Crystal  Symmetry  Functional  Remark  Result
F6InSb  #12  DFT (r2SCAN)  has imaginary modes  most imaginary phonon frequency -85 cm-1; highest phonon frequency 556 cm-1
BaTi(AsO4)2  C2/m  DFT (r2SCAN)  has imaginary modes  most imaginary phonon frequency -38 cm-1; highest phonon frequency 977 cm-1; highest longitudinal phonon frequency at gamma 961 cm-1
OSeTe  #11  r2SCAN+rVV10  has imaginary modes  most imaginary phonon frequency -36 cm-1; highest phonon frequency 675 cm-1; highest longitudinal phonon frequency at gamma 675 cm-1
CuInHfSeS2  Cmcm  DFT (r2SCAN)  has imaginary modes  most imaginary phonon frequency -15 cm-1; highest phonon frequency 310 cm-1